Simulation summary

formula & symmetry & method & density of states effective mass for electrons [m0] & effective density of states in the conduction band at 300 K [per cm³] & spacing of the two lowest conduction bands in the spin channel of the CBM [eV] & separation between the spin-up and spin-down conduction band minima [eV] & hole mass [m0] & hole DOS mass mdh [m0] \\
\hline
LiCaVF6 & P312 & r²SCAN+U & 18 & 2e+21 & 2.17 & 1.23 & 47 & 22 \\